V4C3 in C2/m was studied in HSE06 hybrid DFT (remark: doubtful: it includes the strain energy of another functional's geometry), where its formation energy equals -0.60 eV per atom.
Within SCAN+rVV10, W4GaGe in P4/mmm, no. 123 (remark: doubtful: it includes the strain energy of another functional's geometry) is found to have a formation energy of 0.20 eV per atom.
TaV2Pd9 in P-3m1, no. 164 was studied in BLYP (remark: doubtful: it includes the strain energy of another functional's geometry), where its formation energy equals -0.26 eV per atom.
Within PET-OMat-S (machine-learned potential), MnCo3Ga4 in P4/mmm is found to have a formation energy of -0.23 eV per atom.
LiScNiSn in F-43m, no. 216 was studied in WC, where its formation energy equals -0.64 eV per atom.
LaY3GePTe2 in Pm, no. 6 was studied in r2SCAN meta-GGA, where its formation energy equals -1.65 eV per atom.
ZrTiAu in I4mm was studied in GGA-PBEsol, where its formation energy equals -0.40 eV per atom.
Within r2SCAN meta-GGA, Ag2ZnSnSTe3 in Cm is found to have a formation energy of -0.30 eV per atom.
Within PBEsol+D3, NaSnN in P63mc is found to have a formation energy of -0.20 eV per atom.
NbS2IBr in P-1, no. 2 was studied in r2SCAN+D3(BJ)-ATM, where its formation energy equals -1.06 eV per atom.
HfNiPb in F-43m, no. 216 was studied in GGA-PBEsol, where its formation energy equals -0.37 eV per atom.
Within LAK, HfPb2GeO8 in Immm, no. 71 (remark: doubtful: it includes the strain energy of another functional's geometry) is found to have a formation energy of -1.89 eV per atom.
Pd3Zn in P-6m2 was studied in r2SCAN meta-GGA, where its formation energy equals -0.27 eV per atom.
Within HSE06 hybrid DFT, ordered Sc0.625Al0.375N in R-3m, no. 166 is found to have a formation energy of -1.74 eV per atom.
Within PET-OMAD-S (machine-learned potential), beta-PdZn in P4/mmm, no. 123 is found to have a formation energy of -0.58 eV per atom.
Ga4AlInAs2Sb4 in C2 was studied in GGA-PBEsol, where its formation energy equals -0.15 eV per atom.